Computed values

With MS0, we obtain for a Ti_Nb center in Nb4Co5Sb5 (space group I-4) (1/8 substitution) a largest local magnetic moment (spin contribution) of 0.782 μB.

With HSE06, we obtain for the (110) surface of LuCrO4 (space group I41/amd) (4.9 Å film) a largest local magnetic moment (spin contribution) of 0.852 μB.

Calculations on the (0 1 0) surface of NaCoNi2O6 (space group C2/m) (film 12.5 angstroms in thickness) with r2SCAN+rVV10 yield a largest local magnetic moment (spin contribution) of 0.814 μB.

With HSE06, we obtain for GdCu4Ga (space group F-43m) a largest local magnetic moment (spin contribution) of 6.895 μB.

With r2SCAN+rVV10, we obtain for KFeSSe (space group P2) a largest local magnetic moment (spin contribution) of 3.351 μB.

Calculations on an In_Sn center in SnH2F2 (space group P2_1) (1/6 substitution) with HSE06+D3(BJ) (remark: doubtful: differences from other cells or methods may come from unequal k-meshes, smearings or other settings) yield a largest local magnetic moment (spin contribution) of 0.212 μB.

With HSE06, we obtain for BaMn2PAs (space group I4mm) a largest local magnetic moment (spin contribution) of 3.853 μB.

With r2SCAN, we obtain for the (1 0 0) surface of CrCu8 (space group I4/mmm) (film 7.6 angstroms in thickness) (remark: doubtful: the result may have an error that comes from the set-up or the analysis) a largest local magnetic moment (spin contribution) of 3.522 μB.

With HSE06, we obtain for a neutral V_Cs center in CsCdCl2Br (space group P4/mmm) (40-atom supercell) a largest local magnetic moment (spin contribution) of 0.057 μB.

Calculations on Cs2RuCl6 (space group Fm-3m) with AM05 yield a largest local magnetic moment (spin contribution) of 1.351 μB.

With vdW-DF, we obtain for a neutral H_i center in Li2CaHfF8 (space group I-4) (24-atom supercell) (remark: doubtful: differences from other cells or methods may come from unequal k-meshes, smearings or other settings) a largest local magnetic moment (spin contribution) of 0.789 μB.

Calculations on a Ru_Si center in Mg2SiO4 (space group Cmc2_1) (1/6 substitution) with r2SCAN (remark: doubtful: two programs disagree under PBEsol) yield a largest local magnetic moment (spin contribution) of 1.212 μB.

Calculations on a Ba_Rb center (next to 2 Br and 4 Cl) in Rb4Cl3Br (space group I4/mmm) (1/16 substitution) with HSE06 yield a largest local magnetic moment (spin contribution) of 0.011 μB.

Calculations on the (0 0 1) surface of NiNbO4 (space group C2/m) (film 6.1 angstroms in thickness) with r2SCAN yield a largest local magnetic moment (spin contribution) of 0.973 μB.

Calculations on Ba2FeGe2O7 (space group P-421m) with r2SCAN yield a largest local magnetic moment (spin contribution) of 3.446 μB.

With PBEsol, we obtain for a neutral V_Al center (site 1 of 2) in montebrasite (LiHAlPO5) (36-atom supercell) (remark: doubtful: differences from other cells or methods may come from unequal k-meshes, smearings or other settings) a largest local magnetic moment (spin contribution) of 0.269 μB.